* trirutile Ta2NiO6 (1 0 0) surface, film 7.1 angstroms in thickness: DFT (r2SCAN) total magnetic moment per atom 0.22 Bohr magnetons per atom
* SnPb4S5 (0 1 0) surface [C2/m, no. 12], film 4.1 angstroms in thickness: DFT (r2SCAN) CBM depth below vacuum 3.03 eV
* Sn2Ti2S5Se3 [Cm, no. 8], sulfur-site phosphorus (PS) (site 3 of 4), 1 in every 10 substituted: hybrid DFT (HSE06) calculated largest energy gap near the Fermi level 0.202 eV, calculated energy separation between the highest filled and lowest empty states 0.000 eV
* ZrMo3S6Te2 [Imm2, no. 44]: rVV10 atomic volume 21.5 Å^3/atom
* Al2CaO4 [P21/m, no. 11], oxygen-site bromine (BrO) (site 3 of 4), 1 in every 16 substituted: DFT (LDA) (remark: doubtful: it includes the strain energy of another functional's geometry) substitution energy 7.73 eV
* NbO [Pm-3m, no. 221], oxygen-site sulfur (SO), 1 in every 12 substituted: DFT (LDA) (remark: doubtful: it includes the strain energy of another functional's geometry) substitution energy 4.56 eV
* LaSc2NO2 [P-3m1], (11-20) surface, 9.7 Å film: DFT (r2SCAN) work function Φ 2.52 eV
* V2OH4 [C2/m, no. 12]: r2SCAN+rVV10 enthalpy of formation -0.58 eV atom⁻¹
* Cd4ZnS4Se [R3m], (11-20) surface, 6.1 Å film: DFT (r2SCAN) calculated smallest direct gap 2.174 eV
* BiSn2SbTe5 [Cm, no. 8]: rSCAN (remark: doubtful: it includes the strain energy of another functional's geometry) enthalpy of formation -0.19 eV atom⁻¹
* W3Mo3Si2 [R32, no. 155]: PET-OMat-S (machine-learned potential) Hill-averaged shear modulus G_H 148.2 GPa, E_Hill 374.6 GPa, highest Γ-point phonon frequency of the simulation cell 320.3 1/cm, energy of mixing ΔE_mix (reference states: Mo3Si and W3Si, both in space group Pm-3n) -0.365 meV per atom, ν_H 0.264, aggregate compressional wave velocity V_P 6.098 km/s
* Fe3MnHf4 (1 1 0) surface [P4/mmm, no. 123], film 4.4 angstroms in thickness: PBEsol+SOC D(E) averaged from about 0.2 eV below to about 0.2 eV above E_F 1.368 states/eV per atom, maximum local spin moment 2.273 μ_B, magnitude of the largest atomic orbital magnetic moment 0.060 μ_B
* NiCdRb2F6 [Fm-3m, no. 225], nickel-site copper (CuNi), 1 in every 4 substituted: PBEsol+DMFT (remark: not the ground state) largest long-lived d-shell local moment in the paramagnetic state 1.928 μ_B, largest equal-time local magnetic moment of any d shell 1.946 μ_B
* Al5NP4 [I-4, no. 82], neutral phosphorus-on-aluminum antisite (PAl) (next to 4 P), supercell size: 30 atoms, reference: pure elements: GAM formation energy E_f 2.20 eV
* GaPt2Sc2 [Immm, no. 71], gallium-site silicon (SiGa), 1 in every 6 substituted: DFT (r2SCAN) lattice parameter along the a axis 4.224 Å, b-axis length 5.475 Å, lattice parameter c 7.819 Å, ⟨d⟩ from the doped site to its 4 NNs 2.518 Å, volume change per atom -0.389 %
* Ga5N2P3 [Cm, no. 8], neutral gallium vacancy defect (VGa) (site 5 of 5), 30-atom supercell: DFT (PBEsol) calculated energy separation between the highest filled and lowest empty states 0.000 eV